Q: What does r2SCAN+rVV10 give for KSnSb (space group P63mc) (at 300 K)?
A: The a-axis lattice thermal conductivity of a single 100 nm grain is 1.7 W m⁻¹ K⁻¹, the lattice thermal conductivity κL of an individual 100 nm crystallite along the b axis is 1.7 W m⁻¹ K⁻¹ and the lattice thermal conductivity κL of an individual 100 nm crystallite along the c axis is 1.2 W m⁻¹ K⁻¹.

Q: What does r²SCAN give for AgAlGeO4 (space group I-4) (at 300 K)?
A: The a-axis lattice thermal conductivity of a single 100 nm grain is 2.3 W m⁻¹ K⁻¹, the lattice thermal conductivity κL of an individual 100 nm crystallite along the b axis is 2.3 W m⁻¹ K⁻¹ and the lattice thermal conductivity κL of an individual 100 nm crystallite along the c axis is 1.9 W m⁻¹ K⁻¹.